Simulation summary

crystal; space group; functional; result
hexagonal barium phosphide (BaP); P-62m, no. 189; r2SCAN and r2SCAN+rVV10; highest polar LO phonon frequency 243 cm⁻¹
cubic ordered In0.25Al0.75Sb; P-43m, no. 215; r²SCAN; "hole Fröhlich coupling constant 0.15; dimensionless Fröhlich coupling strength for conduction electrons 0.12"